Task: estimate the TASK on r2SCAN geometries result for gallium-doped germanium (Fd-3m) with a substitutional dopant concentration of 6.8×10²⁰ cm⁻³ (1.56 at.%) (periodic array of neutral dopants, at the undoped r2SCAN lattice, no spin-orbit coupling, conduction band edge taken at L) (remark: the same calculation in HSE06 missed its lab check).
Answer: rise of the absorption edge 0.637 eV, optical effective mass of the holes 0.267 m_e and unscreened plasma energy 1.88 eV

Q: What does LAK on r2SCAN geometries give for In2O3 (Ia-3) with F on 4.17% of the O sites (1.9×10²¹ cm⁻³) (periodic array of neutral dopants, at the undoped r2SCAN lattice, no spin-orbit coupling) (remark: the same calculation in HSE06 missed its lab check)?
A: The rise of the absorption edge (undoped host with as many electrons in rigid bands) is 1.680 eV, the optical effective mass (undoped host with as many electrons in rigid bands) is 0.463 m_e and the unscreened plasma energy (undoped host with as many electrons in rigid bands) is 2.39 eV.

Task: estimate the r²SCAN result for In2O3 (Ia-3) with W on 6.25% of the In sites (1.9×10²¹ cm⁻³) (periodic array of neutral dopants, site beside 6 O, at the undoped r2SCAN lattice, site symmetry 2, no spin-orbit coupling) (remark: the same calculation in HSE06 missed its lab check; another form is close in energy, and other methods may prefer it).
Answer: rise of the absorption edge (undoped host with as many electrons in rigid bands) 1.716 eV, optical effective mass (undoped host with as many electrons in rigid bands) 0.463 m_e and unscreened plasma energy (undoped host with as many electrons in rigid bands) 2.38 eV

Q: What does TASK on r2SCAN geometries give for F-43m GaAs containing 6.9×10²⁰ cm⁻³ of Cd_Ga defects (3.12% of Ga sites) (periodic array of neutral dopants, at the undoped r2SCAN lattice, no spin-orbit coupling) (remark: the same calculation in HSE06 missed its lab check)?
A: The rise of the absorption edge (undoped host with as many holes in rigid bands) is 0.421 eV, the optical effective mass (undoped host with as many holes in rigid bands) is 0.400 m_e and the unscreened plasma energy (undoped host with as many holes in rigid bands) is 1.54 eV.

Task: estimate the TASK on r2SCAN geometries result for rhombohedral (R3m) InGaZnO4 in which 6.25% of the In is replaced by Zr ([Zr] = 7.7×10²⁰ cm⁻³) (crystal with Ga and Zn in separate layers, periodic array of neutral dopants, at the undoped r2SCAN lattice, no spin-orbit coupling) (remark: the same calculation in HSE06 missed its lab check).
Answer: rise of the absorption edge (undoped host with as many electrons in rigid bands) 0.922 eV, optical effective mass (undoped host with as many electrons in rigid bands) 0.402 m_e and unscreened plasma energy (undoped host with as many electrons in rigid bands) 1.62 eV

Q: What does LAK on r2SCAN geometries give for ZnO:Hf (P6_3mc, N_Hf = 5.9×10²⁰ cm⁻³, substitutional on 1.39% of the Zn sublattice) (periodic array of neutral dopants, at the undoped r2SCAN lattice, no spin-orbit coupling) (remark: the same calculation in HSE06 missed its lab check)?
A: The rise of the absorption edge (undoped host with as many electrons in rigid bands) is 1.319 eV, the optical effective mass (undoped host with as many electrons in rigid bands) is 0.469 m_e and the unscreened plasma energy (undoped host with as many electrons in rigid bands) is 1.86 eV.

Q: What does LAK on r2SCAN geometries give for boron-doped germanium (Fd-3m) with a substitutional dopant concentration of 8.1×10²⁰ cm⁻³ (1.85 at.%) (periodic array of neutral dopants, at the undoped r2SCAN lattice, no spin-orbit coupling, conduction band edge taken at L) (remark: the same calculation in HSE06 missed its lab check)?
A: The rise of the absorption edge is 0.615 eV, the optical effective mass of the holes is 0.306 m_e and the unscreened plasma energy is 1.91 eV.

Q: What does TASK on r2SCAN geometries give for ZnO (P63mc) with F on 6.25% of the O sites (2.6×10²¹ cm⁻³) (periodic array of neutral dopants, at the undoped r2SCAN lattice, no spin-orbit coupling) (remark: the same calculation in HSE06 missed its lab check)?
A: The rise of the absorption edge (undoped host with as many electrons in rigid bands) is 1.948 eV, the optical effective mass (undoped host with as many electrons in rigid bands) is 0.559 m_e and the unscreened plasma energy (undoped host with as many electrons in rigid bands) is 2.55 eV.

Q: What does r²SCAN give for Ge (Fd-3m) with Ga on 0.781% of the Ge sites (3.4×10²⁰ cm⁻³) (periodic array of neutral dopants, at the undoped r2SCAN lattice, no spin-orbit coupling, conduction band edge taken at L) (remark: the same calculation in HSE06 missed its lab check)?
A: The rise of the absorption edge (undoped host with as many holes in jellium) is 0.425 eV, the optical effective mass (undoped host with as many holes in jellium) is 0.267 m_e and the unscreened plasma energy (undoped host with as many holes in jellium) is 1.33 eV.

Task: estimate the LAK on r2SCAN geometries result for F-43m GaAs containing 3.4×10²⁰ cm⁻³ of Si_As defects (1.56% of As sites) (periodic array of neutral dopants, at the undoped r2SCAN lattice, no spin-orbit coupling) (remark: the same calculation in HSE06 missed its lab check).
Answer: rise of the absorption edge 0.249 eV, optical effective mass of the holes 0.420 m_e and unscreened plasma energy 1.06 eV

Task: estimate the LAK on r2SCAN geometries result for hydrogen-doped In2O3 (Ia-3) with [H_O] = 1.9×10²¹ cm⁻³ (4.17% of that sublattice) (periodic array of neutral dopants, at the undoped r2SCAN lattice, no spin-orbit coupling) (remark: the same calculation in HSE06 missed its lab check).
Answer: rise of the absorption edge (undoped host with as many electrons in rigid bands) 1.680 eV, optical effective mass (undoped host with as many electrons in rigid bands) 0.463 m_e and unscreened plasma energy (undoped host with as many electrons in rigid bands) 2.39 eV

Task: estimate the TASK on r2SCAN geometries result for crystalline InGaZnO4 (R3m) at a substitutional Ti doping level of 3.1×10²¹/cm³ (Ga-site fraction 25%) (crystal with Ga and Zn in separate layers, periodic array of neutral dopants, at the undoped r2SCAN lattice, no spin-orbit coupling) (remark: the same calculation in HSE06 missed its lab check; dopant states pin the Fermi level, so the carrier count is an estimate).
Answer: rise of the absorption edge (undoped host with as many electrons in rigid bands) 1.173 eV, optical effective mass (undoped host with as many electrons in rigid bands) 0.450 m_e and unscreened plasma energy (undoped host with as many electrons in rigid bands) 1.91 eV

Task: estimate the TASK on r2SCAN geometries result for InP (F-43m) with C on 3.12% of the P sites (6.1×10²⁰ cm⁻³) (periodic array of neutral dopants, at the undoped r2SCAN+rVV10 lattice, no spin-orbit coupling) (remark: the same calculation in HSE06 missed its lab check).
Answer: rise of the absorption edge 0.164 eV, optical effective mass of the holes 0.509 m_e and unscreened plasma energy 1.29 eV

Q: What does TASK on r2SCAN geometries give for F-43m GaAs containing 3.4×10²⁰ cm⁻³ of Be_Ga defects (1.56% of Ga sites) (periodic array of neutral dopants, at the undoped r2SCAN lattice, no spin-orbit coupling) (remark: the same calculation in HSE06 missed its lab check)?
A: The rise of the absorption edge is 0.290 eV, the optical effective mass of the holes is 0.389 m_e and the unscreened plasma energy is 1.10 eV.

Task: estimate the LAK on r2SCAN geometries result for bulk InAs (F-43m) in which Ge substitutes for 6.25% of the As (N_Ge = 1.1×10²¹ cm⁻³) (periodic array of neutral dopants, at the undoped r2SCAN+rVV10 lattice, no spin-orbit coupling) (remark: the same calculation in HSE06 missed its lab check).
Answer: rise of the absorption edge (undoped host with as many holes in rigid bands) 0.534 eV, optical effective mass (undoped host with as many holes in rigid bands) 0.516 m_e and unscreened plasma energy (undoped host with as many holes in rigid bands) 1.72 eV

Q: What does HSE06 on r2SCAN geometries give for heavily F-doped In2O3 (Ia-3) with 2.08% substitution on the O sublattice (9.5×10²⁰ cm⁻³) (periodic array of neutral dopants, at the undoped r2SCAN lattice, no spin-orbit coupling) (remark: this method missed its lab check)?
A: The rise of the absorption edge (undoped host with as many electrons in rigid bands) is 1.213 eV, the optical effective mass (undoped host with as many electrons in rigid bands) is 0.375 m_e and the unscreened plasma energy (undoped host with as many electrons in rigid bands) is 1.87 eV.